Calculated properties

Calculations on the band of the Si-H stretch of SiH2 bonded to two Si (4 modes per cell) at the reacting site before the step H* + H* → H2(g) (with both atoms from the first of two neighbouring top atoms that aren't dimerised (SiH-H and SiH-H); each site atom also has an outer H) on H-covered Si(001)-2×1 (2.4 nm² cell) with r2SCAN+rVV10 yield a harmonic wavenumber (intensity-weighted mean) of 2171 cm-1, an anharmonic wavenumber (Morse estimate) of 2093 cm-1 and a harmonic wavenumber with D in place of H of 1560 cm-1.
Calculations on the band of the Si-O stretch of OH bonded to Si (mixed with the motion of the slab's own bonds; the higher in wavenumber of 2 such; one mode per cell) at the reacting site after the step O-SiH3* + H2O → O-SiH2(OH)* + H2 (earlier: SiH3(NiPr2) binds at O-H and loses NiPr2 as HNiPr2) on SiO2(101) (α-cristobalite, 4.9 single silanols/nm²) (1.6 nm² cell) with r2SCAN+rVV10 (remark: such values missed their lab check in r2SCAN+rVV10; the product may have lower forms) yield a harmonic wavenumber of 959 cm-1 and a harmonic wavenumber with D in place of H of 957 cm-1.
Calculations on a nearest-neighbor C_O–Sr_Hf pair in monoclinic hafnium dioxide (charge +4, at a 3-fold site of O, C1 symmetry, local vibrational mode: the 2nd highest of 4) with PBEsol at r2SCAN's lattice (remark: its lab check passed, but had no case like this) yield a harmonic wavenumber of 1404 cm-1.
With GGA-PBEsol, we obtain for the band of the N-H stretch of hydrogen-bonded NH2 bonded to two Si (the higher in wavenumber of 2 such; one mode per cell) at the reacting site before the step N-MoF5* + NH3 → N-MoF4(NH2)* + HF (earlier: MoF6 binds at N-H and loses F as HF; one surface proton had also moved) on β-Si3N4(0001) covered with NH2 (6.0 nm⁻²) and NH (6.0 nm⁻²) (1.5 nm² cell) (remark: such values missed their lab check in r2SCAN+rVV10) a harmonic wavenumber of 2745 cm-1.
Calculations on the band of the bend of OH bonded to two Al (mixed with the rock of CH3 bonded to Si; the 3rd highest in wavenumber of 3 such; 2 modes per cell) at the reacting site after the step O-H* + SiMe3Cl → O-SiMe3* + HCl on hydroxylated α-Al2O3(0001), with 15.3 bridging OH per nm² (1.4 nm² cell) with r2SCAN+rVV10 (remark: such values missed their lab check in r2SCAN+rVV10; the product may have lower forms) yield a harmonic wavenumber (intensity-weighted mean) of 793 cm-1.
With HSE06 at r2SCAN's lattice, we obtain for a nearest-neighbor Al_Zr–H_i pair in ordered Hf0.5Zr0.5O2 (space group Pc) (polar orthorhombic phase, Hf and Zr in alternate (001) planes, charge -2, C1 symmetry, local vibrational mode: the highest of 3) a harmonic wavenumber (96-site cell, one k-point) of 1485 cm-1.
With HSE06 at r2SCAN's lattice, we obtain for a nearest-neighbor B_Si–V_C pair in 4H-carborundum (space group P63mc) (4H polytype, charge -1, C1 symmetry, local vibrational mode: the 2nd highest of 2, mostly of atoms other than the defect's B, in a phonon gap) (remark: its lab check passed, but had no case like this) a harmonic wavenumber of 705 cm-1.
Calculations on a nearest-neighbor H_i–O_i pair in indium gallium zinc oxide (InGaZnO4) (space group P2/m) (Ga and Zn ordered in rows, charge +1, C1 symmetry, local vibrational mode: the 2nd highest of 4, a bend or wag of H across its bond to O) with PBEsol at r2SCAN's lattice yield a harmonic wavenumber of 1046 cm-1.
With PBEsol at r2SCAN's lattice, we obtain for interstitial H next to interstitial H in wurtzite ZnO (space group P63mc) (charge 0, C3v symmetry, local vibrational mode: the 2nd highest of 3, mainly a rattling of the whole H2 molecule, 2-fold degenerate) a harmonic wavenumber of 914 cm-1.
With GGA-PBEsol, we obtain for the band of the C-H stretch of CH3 bonded to three Ru (one mode per cell) at the reacting site before the step Me* + H* → CH4 (earlier: CH4 dissociates at a bond to H) on bare Ru(0001) (1.0 nm² cell) (remark: such values missed their lab check in r2SCAN+rVV10) a harmonic wavenumber of 2848 cm-1.
Calculations on a nearest-neighbor V_O–H_i pair in zircon-type hafnium orthosilicate (charge -1, C1 symmetry, local vibrational mode: the 2nd highest of 2) with HSE06 at r2SCAN's lattice (remark: may lie within the host's longitudinal optical band) yield a harmonic wavenumber of 1177 cm-1.
With ωB97X-D3(BJ), we obtain for gaseous NiClBr⁺ (quartet, cation of: bromochloronickel) (remark: a ground state's spin is unsure) a harmonic wavenumber (mode 1 of 4 in ascending order) of 27 cm-1, a harmonic wavenumber (mode 2 of 4 in ascending order) of 62 cm-1, a harmonic wavenumber (mode 3 of 4 in ascending order) of 186 cm-1 and a harmonic wavenumber (mode 4 of 4 in ascending order) of 508 cm-1.